Calculated properties

PBEsol run on Si2GeC (Cm), under uniaxial strain of +1% in the [010] direction finished: longest distance from C to its first shell of neighbours = 2.041 Å, mean transverse strain = -0.309 %
PBEsol run on SiCO4 (P2), -1.2% biaxial strain parallel to (010) finished: longest distance from C to its first shell of neighbours = 1.426 Å, strain normal to the (010) plane = 0.784 %
PBEsol run on Zr6Al2CO (C2/m), +1.2% biaxial strain in the (001) plane finished: longest distance from C to its first shell of neighbours = 2.292 Å, strain normal to the (001) plane = -0.800 %
PBEsol run on Si4CGe3 (Amm2) finished: longest distance from C to its first shell of neighbours = 2.119 Å
PBEsol run on SnSi3C2Ge2 (Pmm2), +1.2% biaxial strain parallel to (100) finished: longest distance from C to its first shell of neighbours = 2.030 Å, strain normal to the (100) plane = -0.812 %
r2SCAN run on GeC (Pm), +2% uniaxial strain along [100] finished: longest distance from C to its first shell of neighbours = 1.992 Å, mean transverse strain = -0.247 %
PBEsol run on Zr2Nb3C2N3 (Cm), under uniaxial strain of +3% in the [100] direction finished: longest distance from C to its first shell of neighbours = 2.287 Å, mean transverse strain = -0.823 %
PBEsol run on eta-diiron carbide, -1.5% biaxial strain parallel to (100) finished: longest distance from C to its first shell of neighbours = 1.918 Å, strain normal to the (100) plane = 1.621 %
r2SCAN run on TaNb2CN2 (Imm2), +1.5% biaxial strain parallel to (001) finished: longest distance from C to its first shell of neighbours = 2.228 Å, strain normal to the (001) plane = -1.374 %
PBEsol run on tungsten monocarbide (Cmcm), under uniaxial strain of -3.6% in the [100] direction finished: longest distance from C to its first shell of neighbours = 2.198 Å, mean transverse strain = 1.430 %
PBEsol run on Si5C3Ge2 (Cm), under uniaxial strain of +2.4% in the [001] direction finished: longest distance from C to its first shell of neighbours = 1.935 Å, mean transverse strain = -0.775 %